Formula & System & Method & Remark & Result \\
\hline
clean W(110) & C atom (bonded to 3 H and N; one of 8 alike) of intact adsorbed Hf(NMe2)4, coverage 0.88 per nm² & r2SCAN ΔSCF on r2SCAN+rVV10 geometries & its lab check passed, but had no case like this; at best metastable, as a reacted form is lower; the hole is probably overscreened in this small cell; a charge-transfer final state, so the main line may lie higher & carbon 1s electron binding energy below the Fermi level after calibration against a single experimental peak 286.49 eV \\
surface of dried amorphous SiO2, with exposed Si atoms under strain and 1.4 free OH per square nanometre & C atom (in C5H7O2; bonded to H and 2 C) of reacted acetylacetone (enol) (split into C5H7O2 (on Si) and H (on O)), coverage 0.69 per nm² & HSE06 ΔSCF on r2SCAN+rVV10 geometries & its lab check passed, but had no case like this; one small patch, and a learned potential made the glass; the surface is metastable, as it has a lower form; other products may be lower & C 1s XPS binding energy referred to the vacuum level of the surface before adsorption and calibrated to a single measured peak 290.99 eV \\
bare Si(100), with buckled dimers (p(2×2)) & C atom (in C4H10Ga; bonded to 3 H and C; one of 2 alike) of reacted GaEt3 (split into C4H10Ga (on Si) and C2H5 (on Si)), coverage 0.85 per nm² & r2SCAN ΔSCF on r2SCAN+rVV10 geometries & its lab check passed, but had no case like this; other products may be lower & C 1s XPS binding energy referred to the vacuum level of the surface before adsorption and calibrated to a single measured peak 289.49 eV \\
clean Ir(111) & C atom (in CO; bonded to O, and to Ir of the surface; one of 2 alike) of reacted Mo(CO)6 (split into C4MoO4 (on Ir) and 2 × CO (on Ir)), coverage 0.98 per nm² & RPBE ΔSCF on r2SCAN+rVV10 geometries & its lab check passed, but had no case like this; other products may be lower & carbon 1s electron binding energy below the Fermi level after calibration against a single experimental peak 285.93 eV \\
monoclinic ZrO2(-111) hydroxylated to 4.5 bridged OH groups/nm² & C atom (in C11H24HfN3; bonded to H, 2 C and Hf; one of 5 alike) of reacted HfCp(NMe2)3 (turned into C11H24HfN3 (with H from the slab, on O)), coverage 0.75 per nm² & PBEsol ΔSCF on r2SCAN+rVV10 geometries & its lab check passed, but had no case like this; other products may be lower & C 1s XPS binding energy referred to the vacuum level of the surface before adsorption and calibrated to a single measured peak 289.77 eV \\
bare m-HfO2(-111) surface & C atom (bonded to 2 H, C and Al; C-C 1.54 Å, C-Al 1.98 Å) of intact adsorbed AlEt3, coverage 0.76 per nm² & PBEsol ΔSCF on r2SCAN+rVV10 geometries & its lab check passed, but had no case like this & C 1s XPS binding energy referred to the vacuum level of the surface before adsorption and calibrated to a single measured peak 288.25 eV \\
a-Al2O3 (7.2 OH/nm²) & C atom (bonded to 3 H and Si; one of 3 alike) of intact adsorbed SiMe3(NMe2), coverage 0.90 per nm² & PBEsol ΔSCF on r2SCAN+rVV10 geometries & its lab check passed, but had no case like this; one small patch, and a learned potential made the glass; the surface is metastable, as it has a lower form & C 1s XPS binding energy referred to the vacuum level of the surface before adsorption and calibrated to a single measured peak 289.69 eV \\
clean Mo(110) & C atom (in C2H6N; bonded to 3 H and N; one of 2 alike) of reacted Mo(NtBu)2(NMe2)2 (split into C10H24MoN3 (on Mo) and C2H6N (on Mo)), coverage 0.65 per nm² & PBEsol ΔSCF on r2SCAN+rVV10 geometries & its lab check passed, but had no case like this; other products may be lower & carbon 1s electron binding energy below the Fermi level after calibration against a single experimental peak 285.40 eV \\
clean Ru(0001) & C atom (bonded to 2 H and 2 C; one of 2 alike) of intact adsorbed trimethyl(pyrrolidino)silane, coverage 0.99 per nm² & r2SCAN ΔSCF on r2SCAN+rVV10 geometries & its lab check passed, but had no case like this; the hole is probably overscreened in this small cell & carbon 1s electron binding energy below the Fermi level after calibration against a single experimental peak 285.36 eV \\
clean Cu(111) & C atom (bonded to 2 C and N) of intact adsorbed aniline, coverage 1.14 per nm² & r2SCAN ΔSCF on r2SCAN+rVV10 geometries & its lab check passed, but had no case like this & carbon 1s electron binding energy below the Fermi level after calibration against a single experimental peak 285.81 eV \\
a-InGaZnO4 (6.9 OH/nm²) & C atom (in a molecule with no bond to the surface; bonded to 3 H and C; one of 2 alike) of intact adsorbed Ru(EtCp)2, coverage 0.86 per nm² & r2SCAN ΔSCF on r2SCAN+rVV10 geometries & its lab check passed, but had no case like this; one small patch, and a learned potential made the glass; the surface is metastable, as it has a lower form & C 1s XPS binding energy referred to the vacuum level of the surface before adsorption and calibrated to a single measured peak 289.57 eV \\
bare (110) face of RuAl & C atom (bonded to H and 2 C) of intact adsorbed aniline, coverage 1.00 per nm² & RPBE ΔSCF on r2SCAN+rVV10 geometries & its lab check passed, but had no case like this & carbon 1s electron binding energy below the Fermi level after calibration against a single experimental peak 284.31 eV \\
bare (110) face of NiAl & C atom (bonded to 2 H and O, and to Ni of the surface) of intact adsorbed HCHO, coverage 1.08 per nm² & r2SCAN ΔSCF on r2SCAN+rVV10 geometries & its lab check passed, but had no case like this & carbon 1s electron binding energy below the Fermi level after calibration against a single experimental peak 284.39 eV \\